DFT (PBEsol) run on CdZn4O5 (R3m) (remark: without LO-TO splitting) finished: highest Γ-point phonon frequency = 567 cm^-1
DFT (PBEsol) run on Si3C (P-4m2), +1.6% biaxial strain in the (001) plane, other dimensions held finished: DOS within ~0.2 eV of EF = 0.129 states/eV per atom, direction-averaged Drude plasma frequency = 1.728 eV, in-plane Drude plasma frequency = 1.894 eV, orientationally averaged ρλ figure of merit = 78.05 10⁻¹⁶ Ω m², basal-plane ρλ = 66.01 10⁻¹⁶ Ω m², bulk resistivity × MFP, c direction = 122.9 10⁻¹⁶ Ω m²
r2SCAN meta-GGA run on Cs2NiPdCoS4 (C2/m) (remark: doubtful) finished: hole effective mass (harmonic mean over directions) = 3.884 m_0
rVV10 run on Hf2ZrSe4Te2 (P3m1, no. 156) finished: lowest zone-centre optic mode frequency (negative when imaginary) = 17.73 cm^-1
DFT (PBEsol) run on HfV5W2 (I4/mmm) finished: lowest zone-centre optic mode frequency (negative when imaginary) = 106.5 cm^-1, phonon-limited basal-plane resistivity at room temperature = 23.01 micro-ohm cm, c-axis ρe-ph at room temperature = 22.52 micro-ohm cm, electron-phonon coupling parameter = 1.162, electron mean free path λ (300 K) = 2.298 nm
rVV10 run on MgSnO3 (P21/m) (remark: without LO-TO splitting) finished: highest Γ-point phonon frequency = 709 cm^-1
rigid-ion Morse (force field) run on Mg4TiSiO8 (F-43m, no. 216) finished: isotropic shear modulus μ (Hill approximation) = 81.14 GPa, modulus of elasticity (Hill average) = 209.1 GPa, largest normal-mode wavenumber at the simulation cell's Brillouin-zone center = 863.4 cm^-1, alloy formation enthalpy from the Fd-3m parent compounds Mg2SiO4 and Mg2TiO4 = 12.39 meV per atom, VRH Poisson's ratio = 0.288, longitudinal sound velocity vl (polycrystalline) = 8.861 km s⁻¹
r2SCAN meta-GGA run on yttrium lutetium boride (Y3LuB4) (Cm, no. 8), (001) in-plane biaxial strain of +1.6% (remark: without LO-TO splitting) finished: highest Γ-point phonon frequency = 881 cm^-1
HSE06 hybrid DFT run on beryllium mercury sulfide (Be4HgS5) (R3m, no. 160) finished: calculated Eg (direct) = 2.064 eV
r2SCAN meta-GGA run on Au (Fm-3m), +1.5% uniaxial strain along [111] (remark: doubtful: the cell may not be fully relaxed) finished: electrical resistivity at 300 K = 3 micro-ohm cm [observed: unstrained Au (fcc, Fm-3m): resistivity 2.2 μΩ cm (300 K)]
WC run on Mn-Pt compound Mn3Pt2 (P4/mmm, no. 123), -2% [100] uniaxial strain (remark: not the ground state; doubtful) finished: DOS within ~0.2 eV of EF = 0.795 states/eV per atom, spin polarisation in the vicinity of the Fermi level = 10.44 %, highest spin moment of any atom = 3.782 μB
r2SCAN meta-GGA run on ZnPbHgSnS4 (Pmm2) finished: heat of formation = -0.4 eV per atom